Computed values

Formula, Symmetry, Case, Method, Remark, Result
"CoCp2 adsorbed on fluorinated anatase TiO2(101), with 5.2 terminal F and 5.2 bridging F per nm²", -, "coverage 0.86 per nm², intact", r²SCAN+rVV10, "a self-trapped state could be lower; the gap nearly closes, so it's sensitive to the cell and method", nonlocal dispersion term of the adsorption energy -0.44 eV
amorphous ternary oxide containing gallium and zinc in a mole ratio of 1 to 2, -, "O atom (bonded to 1 Ga and 3 Zn; 3.36 Å from the defect) at an O vacancy holding one H (charge -1; as H on metal; the missing O was bonded to 1 Ga and 3 Zn; nearest metals Zn at 1.7 Å, Ga at 1.9 Å, Zn at 1.9 Å, Zn at 2.0 Å and Zn at 3.5 Å)", DFT (r2SCAN), "not checked against measurements; a learned potential made the glass; it may ionize in a larger cell; metals trap two of the electrons, and in HSE06 such forms are almost never as stable as charge +1; without the cell's charged background, about 0.2 eV higher per unit of positive charge; with the core hole its sign may differ", initial-state O 1s binding-energy shift (relative to its element's mean in the defect-free film) -0.57 eV; initial-state O 1s binding-energy shift (relative to the same atom without the defect) -0.26 eV
wurtzite AlN, P63mc, "Hf on Al's site next to interstitial N, charge -2, atom: Al with 5 N at 1.94 to 2.02 Å, 1.9 Å from the defect", PBEsol ΔSCF on r²SCAN geometries, "such values missed their lab check, which had only other elements", core-level Al 2p binding-energy shift (relative to the perfect crystal) -1.25 eV
"O-precovered Ru(0001) (0.25 ML, hcp sites, 2×2)", -, "Hf atom (bonded to 4 N, and to O of the surface) of intact adsorbed Hf(NEt2)4, surface coverage 0.57 nm⁻²", RPBE ΔSCF on r²SCAN+rVV10 geometries, not checked against measurements; less sure for a transition metal in a compound, "core-level Hf 4f7/2 binding-energy shift (relative to Hf bonded to 4 N in gaseous Hf(NEt2)4, after adding the adsorbate-free surface's work function) 0.33 eV"
CHOH on Mo(321) with 2.7 preadsorbed CH₂CHCH₂ per nm², -, A = 1.11 nm², r²SCAN+rVV10//rev-vdW-DF2, the same calculation in rev-vdW-DF2 missed its lab check on clean surfaces, "formation energy (against CH4(g), H2O(g) and H2(g)) 1.22 eV; change in adsorption energy from the clean surface (positive if weaker) 0.19 eV"
amorphous ternary oxide containing gallium and zinc in a mole ratio of 2 to 1, -, "O atom (bonded to 2 Ga and 1 Zn at 1.89 to 1.90 Å), quenched structure 8, no defects", r²SCAN with semicore states, such values missed their lab check; a learned potential made the glass, quadrupole coupling C_Q of ¹⁷O 5.58 MHz
single C atom inserted into amorphous Ta₅₀Si₂₀N₃₀, -, "in one cell, at the highest saddle of the easiest endless path, with nearby atoms Ta 1.98, Si 1.99, Ta 2.05, Ta 2.23 Å away", DFT (r2SCAN), a learned potential made the glass, imaginary vibrational frequency of C in the fixed host (lowest of three modes) 237 cm⁻¹; vibrational frequency of C in the fixed host (middle of three modes) 540 cm⁻¹; vibrational frequency of C in the fixed host (highest of three modes) 883 cm⁻¹
amorphous HfO₂ film on amorphous InGa₃Zn₂O₈, -, "O atom (bonded to 1 H at 0.97 Å, 1 Ga at 1.95 Å, 1 Hf at 2.25 Å and 1 In at 2.29 Å; bonded to the added H; 2.0 Å into the amorphous InGa3Zn2O8 from the interface) at a Ga vacancy with added 3 H (charge 0; 2.5 Å into the amorphous InGa3Zn2O8 from the interface) in a stack", HSE06 ΔSCF, atoms' shifts narrowly missed their lab check; one small model of the interface, core-level O 1s binding-energy shift (relative to the same atom without the defect) 1.14 eV
hydrogen-terminated germanium (110) with one Ge-H bond per top-layer atom, -, "etch step (*Ge)(*GeH)2GeF + F2(g) → (*GeH)2GeF2 + *GeF (F2 breaking the Ge-Ge back bond), in-plane cell area of 1.36 nm²", RPBE//r²SCAN+rVV10, not checked against measurements, reaction energy (from the separated reactants to the product) -5.56 eV
bixbyite In2O3, Ia-3, "Na on In's site, on the In site with 6 O neighbours at a mean 2.18 Å, net spin 1 μB at charge -1 and 0 μB at charge -2", DD-r²SCAN, "one charge is never the lowest (negative U); the carrier changes its orbital on the way; such barriers missed their lab check, and real ones can be far lower", classical capture barrier from the configuration-coordinate curves (electron capture at charge -1) 0.05 eV; Marcus capture barrier (electron capture at charge -1) 0.10 eV
sphalerite (ZnS), -, "Liᵢ, minimum-energy geometry along the jump path", DFT (r2SCAN), not checked against measurements, "relaxation volume (charge +1, Fermi level at the valence band top) 11.2 Å³; relaxation volume (charge +1, Fermi level at the conduction band bottom) 20.6 Å³"
"(-111) surface of monoclinic HfO₂, originally clean, then dosed with 0.8 HF per nm²", -, "recoil ejection of HfF from the surface, outward-normal kick to the whole HfF group incl. shared ligands, 6 Hf-O and 1 F-Hf bonds to the surface, Hf 1.71 Å below the highest atom, 1.31 nm² cell, 0 K", PBEsol on r²SCAN geometries, not checked against measurements, frozen-atom removal energy (to take neutral HfF far away with every atom frozen) 22.02 eV